| Compound | System | Method | Result |
|---|---|---|---|
| monoclinic HfO2 | pair made of fluorine replacing oxygen and indium replacing hafnium, charge +1, spin 1/2, on the O site with 3 Hf at a mean 2.08 Å, about C1 symmetry, nucleus: Hf with 7 O at 2.04 to 2.20 Å, 2.14 Å from the atom with the most spin | r²SCAN on HSE06 geometries | site spin magnetisation (Voronoi-cell integration) -0.016 electrons |
| cubic Y2O3 | copper replacing yttrium, charge -1, spin 1/2, on the Y site with 6 O at a mean 2.28 Å, about C1 symmetry, nucleus: Y with 6 O at 2.24 to 2.33 Å, 3.57 Å from the atom with the most spin | HSE | site spin magnetisation (Voronoi-cell integration) 0.001 electrons; p-orbital spin population in the atom's PAW sphere 0.001 electrons; d-projected spin magnetization within the atom's PAW sphere 0.001 electrons |